Simulation summary

AlMe3 adsorbed on α-cristobalite SiO2(101) with 4.9 Si-H per nm², coverage 0.61 per nm², intact / RPA@PBEsol//r²SCAN+rVV10 (remark: not checked against measurements; counts from the monomer, though the vapour can be largely dimers) / E_ads (negative for stable adsorption) -0.39 eV
H2O adsorbed on Mo(110) precovered with 8.0 O per nm², 1.12 nm² cell / optB88-vdW//rev-vdW-DF2 (remark: the same calculation in rev-vdW-DF2 missed its lab check on clean surfaces) / adsorption energy (negative values indicate binding) -0.82 eV / weakening of adsorption relative to the clean surface (positive if weaker) -0.13 eV
SiH2(NHtBu)2 adsorbed on Si0.5Ge0.5(100)-(2×1), with one H on each dimer atom, coverage 0.41 per nm², intact / RPBE-D3//r²SCAN+rVV10 (remark: not checked against measurements; one random arrangement of the alloy) / E_ads (negative for stable adsorption) -0.51 eV
H2 on an amorphous HfO2 film surface with [OH] = 6.7 nm⁻², coverage 0.84 per nm², intact / r²SCAN+rVV10 (remark: not checked against measurements; one small patch, and a learned potential made the glass) / E_ads (negative for stable adsorption) -0.13 eV
CO2 adsorbed on CH3-terminated Si(111), with one CH3 on each top Si atom, coverage 0.87 per nm², intact / r²SCAN+rVV10 (remark: not checked against measurements; at best metastable, as a reacted form is lower in r2SCAN+rVV10) / E_ads (negative for stable adsorption) -0.16 eV
Ta(NMe2)5 adsorbed on bare Rh(111), coverage 1.01 per nm², intact / vdW-DF2 (remark: the same calculation in r2SCAN+rVV10 missed its lab check; at best metastable, as a reacted form is lower in r2SCAN+rVV10) / E_ads (negative for stable adsorption) -0.22 eV
CH3CCH on Al-terminated γ-TiAl(110) / optB88-vdW//rev-vdW-DF2 (remark: the same calculation in rev-vdW-DF2 missed its lab check) / adsorption energy (negative values indicate binding) -2.43 eV / ΔEf [CH4(g)/H2(g) reference] 2.34 eV
Al(NMe2)3 adsorbed on bare α-Al2O3(0001), coverage 0.73 per nm², intact / RPBE-D3//r²SCAN+rVV10 (remark: not checked against measurements; partly dissociated, with a bond stretched by over 18%; counts from the monomer, though the vapour can be largely dimers) / E_ads (negative for stable adsorption) -6.06 eV
Pd(acac)2 on the bare copper (111) surface, coverage 0.67 per nm², intact / r²SCAN+rVV10 (remark: this method missed its lab check) / E_ads (negative for stable adsorption) -1.98 eV
hexafluoroacetylacetone (enol) adsorbed on bare amorphous InGaZnO4, coverage 0.86 per nm², intact / r²SCAN+rVV10 (remark: not checked against measurements; one small patch, and a learned potential made the glass; at best metastable, as a reacted form is lower in r2SCAN+rVV10; a bond of the surface opens) / E_ads (negative for stable adsorption) -2.25 eV
SiCl4 on an otherwise clean Ru(10-10) surface, coverage 1.09 per nm², intact / rev-vdW-DF2 (remark: the same calculation in r2SCAN+rVV10 missed its lab check; at best metastable, as a reacted form is lower in r2SCAN+rVV10) / E_ads (negative for stable adsorption) -2.86 eV
β-Si3N4(0001) with 6.0 Cl and 6.0 NH per nm² and adsorbed HfCl4, coverage 0.67 per nm², intact / r²SCAN+rVV10 (remark: not checked against measurements) / E_ads (negative for stable adsorption) -0.33 eV
Ir(CH2CHCH2)3 adsorbed on Ir(111) precovered with 3.7 CH3C per nm², 1.61 nm² cell / rev-vdW-DF2 (remark: this method missed its lab check on clean surfaces) / adsorption energy (negative values indicate binding) -0.75 eV
NH3 on the mixed nitrogen/titanium-terminated TiN (100) surface / RPBE//rev-vdW-DF2 (remark: the same calculation in rev-vdW-DF2 missed its lab check) / adsorption energy (negative values indicate binding) -0.37 eV
H2O bound to hydroxylated monoclinic ZrO2(-111), areal density of bridging OH 4.5/nm², coverage 0.75 per nm², intact / ωB97M-V//r²SCAN+rVV10 (remark: not checked against measurements; a bond of the surface opens) / E_ads (negative for stable adsorption) -1.15 eV
AlMe2Cl adsorbed on 4H-SiC(000-1), with one H on each top C atom, coverage 1.02 per nm², intact / RPA@PBEsol//r²SCAN+rVV10 (remark: not checked against measurements; counts from the monomer, though the vapour can be largely dimers) / E_ads (negative for stable adsorption) -0.30 eV
AlMe2Cl adsorbed on bare rutile SnO2(110), coverage 0.78 per nm², intact / ωB97M-V//r²SCAN+rVV10 (remark: not checked against measurements; depends on the slab's thickness; counts from the monomer, though the vapour can be largely dimers; at best metastable, as a reacted form is lower in r2SCAN+rVV10) / E_ads (negative for stable adsorption) -3.05 eV
HfCp(NMe2)3 adsorbed on W(110), with half a layer of O in threefold hollows (2×1), coverage 0.88 per nm², intact / r²SCAN+rVV10 (remark: not checked against measurements; at best metastable, as a reacted form is lower in r2SCAN+rVV10) / E_ads (negative for stable adsorption) -1.72 eV
C2H6 on fluorinated r-TiO2(110) with terminal and bridging F densities of 5.2 and 5.2 nm⁻², coverage 0.87 per nm², intact / r²SCAN+rVV10 (remark: not checked against measurements; depends on the slab's thickness; the surface is metastable, as it has a lower form) / E_ads (negative for stable adsorption) -0.21 eV